Calculated properties

When a (110)-oriented film of Au5Ag (about 8 Å thick ({210} on the underlying cubic axes), with Ni for the outermost Au) is calculated with DFT (PBEsol), the average distance from each atom to its closest neighbor is 2.573 Å, the geometric thickness (center to center of the outermost atoms) is 6.211 Å and the substituent–host nearest-neighbor distance in the film is 2.463 Å. When the (110) facet of anatase (TiO2) (4.0 Å film) is calculated with DFT (PBEsol), the average distance from each atom to its closest neighbor is 1.827 Å, the z_max − z_min of the slab's atomic positions is 2.806 Å and the closest atom–atom distance is 1.789 Å. When AuInO2(10-10) [R-3m] (4.8 Å film) is calculated with r2SCAN meta-GGA, the average distance from each atom to its closest neighbor is 2.024 Å, the z_max − z_min of the slab's atomic positions is 3.953 Å and the closest atom–atom distance is 1.898 Å. We ran r2SCAN meta-GGA on Al4PAs3(010) [Cm] (7.9 Å film) and found that its average distance from each atom to its closest neighbor is 2.380 Å, its z_max − z_min of the slab's atomic positions is 6.464 Å and its closest atom–atom distance is 2.297 Å.